formula & symmetry & functional & remark & enthalpy of mixing ΔH$_{mix}$ from the I$\bar{4}$ end members Hg$_{2}$SnGeAs$_{4}$ and Hg$_{2}$SnGeP$_{4}$ [meV per atom] \\
\hline
Hg2SnGeAsP3 & P1 & AM05 & doubtful: it includes the strain energy of another functional's geometry & 1.143 \\